Calculated properties

compound, symmetry, method, result
Cd3Zn2Se2S2Te, Imm2, hybrid DFT (HSE06), mean distance from S to its 4 nearest neighbours 2.509 Å
Mg2CdZnSe3S, "Amm2, #38", DFT (r2SCAN), mean distance from S to its 4 nearest neighbours 2.489 Å
Ag2ZnSiSeS3, "P1, #1", DFT (r2SCAN), mean distance from S to its 4 nearest neighbours 2.401 Å
InSbS2Se, "P21/m, #11", r2SCAN+D3(BJ), mean distance from S to its 4 nearest neighbours 2.693 Å
Cd3Sc3As3SeS2, Cm, DFT (r2SCAN), mean distance from S to its 4 nearest neighbours 2.583 Å; mean distance from Se to its 4 nearest neighbours 2.685 Å
Na2HgSnSe3S, "P1, #1", DFT (PBEsol), mean distance from S to its 4 nearest neighbours 2.617 Å
Y4Te3SeS3, "C2, #5", DFT (r2SCAN), mean distance from S to its 4 nearest neighbours 2.738 Å; mean distance from Se to its 4 nearest neighbours 2.823 Å
Ag2HgGeTe3S, "Cm, #8", DFT (r2SCAN), mean distance from S to its 4 nearest neighbours 2.598 Å; mean distance from Te to its 4 nearest neighbours 2.764 Å